r2SCAN on HSE06 geometries gives C on Si's site next to interstitial Cu in α-quartz SiO2 in P3221 (charge 0, spin 1/2, about C2 symmetry, nucleus: Si with 4 O at 1.58 to 1.63 Å, 3.09 Å from the atom with the most spin, mean of 2 alike) (remark: the isotropic part lacks core polarization) an isotropic ²⁹Si hyperfine coupling a of 1.67 MHz and an axial ²⁹Si hyperfine coupling b (A∥ = a + 2b) of -0.89 MHz.